Simulation summary

1. cadmium iodide (P-3m1): r2SCAN+rVV10 exfoliation energy per unit area 12.6 meV/Å², energy of exfoliation 66 meV/atom, monolayer ionization energy 6.64 eV
2. NbSeS (P-3m1): r2SCAN+rVV10 exfoliation energy per unit area 23.0 meV/Å², energy of exfoliation 77 meV/atom, E_exf (lower-energy stacking) 23.3 meV/Å², density of states D(EF) of the free-standing layer 0.45 per eV per atom, electrostatic potential step across the monolayer 0.25 eV
3. CdC2H3PO3·H2O (Pmn21): r2SCAN+rVV10 exfoliation energy per unit area 16.3 meV/Å², energy of exfoliation 18 meV/atom, E_exf (unrelaxed layer) 19.9 meV/Å², monolayer ionization energy 6.20 eV, depth of the monolayer conduction band minimum below the vacuum level 1.57 eV
4. NiBi2 (P-3m1): r2SCAN+rVV10 exfoliation energy per unit area 46.5 meV/Å², energy of exfoliation 211 meV/atom, density of states D(EF) of the free-standing layer 0.76 per eV per atom, monolayer work function 4.04 eV, geometric thickness of one layer (without vdW radii) 2.44 Å